Simulation summary

| formula | space group | case | observed | functional | remark | result |
|---|---|---|---|---|---|---|
| monoclinic GaAl₃₁Ge₁₆Te₁₆ | P2, #3 | - | - | HSEsol | - | calculated band gap 1.54 eV |
| rhombohedral lanthanum zirconium nitride (La₃Zr₅N₈) | R-3m, #166 | - | - | DFT-r2SCAN | - | calculated band gap 0.00 eV |
| monoclinic copper cadmium gallium sulfide (CuCdGaS₃) | Cm, #8 | Zn substitutional on Ga | - | r2SCAN, against HSE06's band edges | - | EA − EV 0.52 eV; ionisation energy of the defect's deepest level with respect to the closer band edge 0.52 eV; peak emission energy Eem of the defect 0.82 eV; defect capture barrier Eb (classical) 2.34 eV |
| monoclinic Sn₃SbSe₆ | P2₁/m, #11 | neutral Se vacancy, μ_Se at the Se-rich limit | - | r2SCAN+rVV10 | - | formation enthalpy 0.54 eV |
| orthorhombic barium calcium silicide (BaCaSi) | Pnma, #62 | temperature: 300, carriers: electrons, doping: 19 | - | DFT-r2SCAN | - | electron drift mobility along the second-best axis at room temperature from AMSET 86 cm2/V·s; fraction of electron scattering due to polar phonons in the pure crystal at room temperature 97 %; 1/τ_POP (electrons, pure crystal, 300 K) 43.3 per ps; AMSET carrier mobility at an n-type doping level of 10¹⁹ cm⁻³ and T = 300 K 157 cm2/V·s; electron conductivity σn at room temperature (10¹⁹ electrons/cm³, AMSET) 252 S/cm; maximum n-type power factor along the best axis at room temperature (AMSET) 12.3 μW/(cm K²) |
| trigonal thallium tin telluride (TlSnTe₂) | P-3m1, #164 | (10-13) surface | - | r2SCAN+rVV10 | - | specific surface energy 0.37 J/m^2 |
| orthorhombic Th-Fe-Al compound ThFe₃Al₂ | Cmmm, #65 | - | - | DFT-r2SCAN | - | atomic volume 16.6 Å3/atom |
| triclinic Cs₂Ni(NO₃)₄ | P-1, #2 | (001) surface | - | HSE06, as a correction to r2SCAN+rVV10 | about 0.6 eV less on a face of like energy | HSE06 ionization potential 7.37 eV; depth of the HSE06 conduction band edge below the vacuum level at the most stable surface 2.42 eV |
| orthorhombic AlSiCN | Pmn2₁, #31 | - | - | the study of doping limits (r2SCAN+rVV10, against HSE06's band edges) | - | p-type pinning level E_pin − E_VBM 0.62 eV; upper limit of the Fermi level under n-type doping, measured down from the CBM 0.41 eV |
| monoclinic Ag₂CdSiTeSe₃ | Cm, #8 | Ni substitutional on Si | - | r2SCAN+rVV10, against HSE06's band edges | - | EA − EV 0.39 eV; ionisation energy of the defect's deepest level with respect to the closer band edge 0.39 eV |
| rhombohedral Ba₉Y₂Si₆O₂₄ | R-3, #148 | - | - | an optimally tuned hybrid with spin-orbit coupling | - | calculated band gap 7.62 eV |
| cubic Li-Ir compound Li₃Ir | Fm-3m, #225 | - | - | DFT-r2SCAN | - | net spin moment 0.00 μB per atom |
| orthorhombic SrGeSe₂ | Pmc2₁, #26 | - | - | r2SCAN+rVV10 | - | calculated density 5.11 g/cm3; decomposition energy (negative if stable) 43 meV per atom; cohesive energy 4.14 eV atom⁻¹ |
| trigonal niobium carbide (Nb₂C) | P-3m1, #164 | - | density 7.85 g/cm³ (Mo2C type, x-ray) | rev-vdW-DF2 | - | calculated density 7.81 g/cm3; decomposition energy (negative if stable) 16 meV per atom; DOS at the Fermi level 0.41 per eV per atom |
| tetragonal titanium tungsten carbide (Ti₃WC₄) | I4/mmm, #139 | (001) surface | - | the study of adsorption in BEEF-vdW (on RPBE's structures) | - | σ_BEEF-vdW(ΔE_ads(H)) 0.11 eV; BEEF-vdW ensemble spread in ΔE_ads(OH) 0.24 eV; BEEF-vdW ensemble uncertainty in the adsorption energy difference between H and OH 0.30 eV |
| La2SnO | P4/nmm | - | - | r2SCAN+rVV10 | - | formation energy -2.12 eV atom⁻¹ |
| Mg4Al3 | P6/mmm | - | - | DFT-r2SCAN | - | calculated band gap 0.00 eV |
| tetragonal copper gold silicide (CuAu₅Si) | P4/mmm, #123 | - | - | DFT-r2SCAN | - | formation energy 0.00 eV atom⁻¹ |
| tetragonal scandium tantalum carbide (ScTa₄C₄) | I4/m, #87 | - | - | DFT-r2SCAN | - | bulk elastic modulus 246 GPa |
| orthorhombic Tb-Fe-Al compound TbFeAl | Amm2, #38 | - | - | DFT-r2SCAN | - | bulk elastic modulus 77 GPa |
| orthorhombic Tl-Pb-Bi compound Tl₅PbBi₂ | Pbam, #55 | - | - | DFT-r2SCAN | - | atomic volume 31.2 Å3/atom |
| Al2SbAs | P-4m2 | interstitial O | - | the study of a defect in DD-RSH-CAM (on r2SCAN+rVV10's structures) | - | EA − E_VBM of the defect (DD-RSH-CAM) 0.78 eV; DD-RSH-CAM depth of the defect's deepest level from the nearer band edge 0.64 eV |
| Ta3Sb | Pm-3n | (111) surface | - | DFT-r2SCAN | - | specific surface energy 2.16 J/m^2 |
| triclinic Ag₁₆Ge₇RuO₂₄ | P1, #1 | - | - | DFT-r2SCAN | - | formation energy -0.89 eV atom⁻¹ |
| RaIr2O6 | P-31m | neutral O vacancy | - | DFT-r2SCAN | - | vacancy-induced change in total magnetic moment 0.00 Bohr magnetons |
| D022 TiAl₃ | - | Cu interstitial defect | - | DFT-r2SCAN | - | Eb of one added Cu atom -0.95 eV; partial atomic volume of a single added Cu atom 16.0 Å³; ΔM_tot of the cell on adding one Cu atom 0.00 Bohr magnetons |
| rhombohedral thallium barium oxide (Tl₂BaO₂) | R-3m, #166 | - | - | r2SCAN+U+rVV10 | - | formation energy -1.57 eV atom⁻¹ |
| CaAg2Se2 | P-3m1 | - | - | DFT-r2SCAN | - | net spin moment 0.00 μB per atom |
| tetragonal zirconium zinc germanide (ZrZnGe₂) | P4/nmm, #129 | (113) surface | - | DFT-r2SCAN | - | vacuum work function 4.33 eV |
| In3GaSb4 | P-43m | - | - | r2SCAN+rVV10 | - | calculated density 5.66 g/cm3; decomposition energy (negative if stable) 12 meV per atom; cohesive energy 2.96 eV atom⁻¹ |
| orthorhombic molybdenum iridium platinum boride (Mo₂Ir₂PtB₅) | Imm2, #44 | (010) surface | - | RPA, on RPBE's structures | - | CO adsorption energy E_ads calculated within the random-phase approximation (RPA) -1.86 eV |
| cubic Mg₂₇TeSe₂₆ | Fm-3m, #225 | - | - | r2SCANh | - | formation energy -1.48 eV atom⁻¹ |